Calculated properties

Within GW (G₀W₀@HSE06), B$_{2}$PSb (R3m, No. 160) is found to have a theoretical band-gap energy of 1.09 eV.
TiAs$_{2}$O$_{6}$H$_{2}$ (P-3, No. 147) (cell parameters taken from TiAs$_{2}$O$_{6}$F$_{2}$) was studied in GW (G₀W₀@PBEsol), where its theoretical band-gap energy equals 5.24 eV.
Within hybrid DFT (HSE06), ZnTe (P6$_{4}$22, No. 181) (-2.4% biaxial strain parallel to (11-20)) is found to have a minimum optical phonon frequency ω$_{min}$ at the Γ point (imaginary modes negative) of 49.08 cm^-1.
Within hybrid DFT (HSE06), CaLuSe2 (R-3m) (remark: doubtful: it includes the strain energy of another functional's geometry) is found to have a ΔE$_{f}$ of -1.96 eV atom⁻¹.
Within HSEsol, LaPtSn (P-6m2) (-3.6% biaxial strain in the (11-20) plane) is found to have a density of electronic states g(E) within roughly 0.2 eV on either side of the Fermi level of 0.289 states/eV per atom, an average band velocity magnitude at E$_{F}$ of 6.440 10⁵ m/s and an average of the two in-plane principal stresses (tension taken as positive) of -5.082 GPa.
Within DFT (PBEsol), Nb$_{2}$TiWC$_{4}$ (Pmm2, No. 25) is found to have a cell volume per atom of 10.9 Å^3/atom.
Nb4VCrMn6 (I4/mmm) was studied in DFT (r2SCAN), where its density of electronic states g(E) within roughly 0.4 eV on either side of the Fermi level equals 0.666 states/eV per atom, its highest Γ-point phonon frequency of the simulation cell equals 318.4 cm^-1 and its mixing enthalpy with respect to P4/mmm Nb$_{2}$VMn$_{3}$ and P4/mmm Nb$_{2}$CrMn$_{3}$ equals -0.995 meV atom⁻¹.
Within RS-DDH, LaOH (R-3m, No. 166) (cell parameters taken from AcOH) is found to have a theoretical band-gap energy of 4.74 eV.
Within HISS, SnNiCoMn (F-43m, No. 216) (cell parameters taken from MnCoNiAl) is found to have a theoretical band-gap energy of 0.00 eV.
Within r2SCAN+D3(BJ), ZnHgMg$_{2}$S$_{4}$ (P3m1, No. 156) (4 GPa) is found to have a minimum optical phonon frequency ω$_{min}$ at the Γ point (imaginary modes negative) of 18.83 cm^-1, a ⟨ε$_{∞}$⟩ of 5.034 and a long-wavelength refractive index n$_{∞}$ averaged over polarisation directions of 2.244.
Cd2MgCaSe4 (P2/m) was studied in DFT (PBEsol), where its hole conductivity effective mass (directional harmonic mean) equals 0.427 m_0, its Hill shear modulus equals 30.33 GPa, its VRH-averaged elastic modulus E equals 78.52 GPa, its Hill-averaged Poisson ratio equals 0.294 and its speed of sound (longitudinal, polycrystalline) equals 4.330 km/s.
Within HISS, BaTiO3 (Amm2) is found to have a theoretical direct band gap of 4.904 eV. Experimentally, BaTiO3 (tetragonal, P4mm) has a smallest direct gap of 3.05 eV (single crystal, 298 K, from k^2 extrapolation, optical absorption edge).
Within DFT (r2SCAN), Sr3Sc4O9 (R-3) is found to have a m$_{e}$* of 0.86 m_0.
Pd$_{3}$CoFe$_{2}$ (P2/m, No. 10) was studied in HSE12s, where its magnetization M equals 1.73 Bohr magnetons per atom.
Ni$_{2}$Y$_{2}$GeSi (P-6m2, No. 187) was studied in PET-OMat-S (machine-learned potential), where its cell volume per atom equals 18.2 Å^3/atom.
Al$_{2}$GaScN$_{4}$ (P3m1, No. 156) was studied in DFT (LDA), where its C$_{13}$ equals 121.2 GPa, its C$_{33}$ equals 314.6 GPa, its C$_{44}$ equals 60.93 GPa, its Hill-averaged Poisson ratio equals 0.312, its speed of sound (longitudinal, polycrystalline) equals 8.518 km/s and its polycrystalline transverse sound velocity equals 4.454 km/s.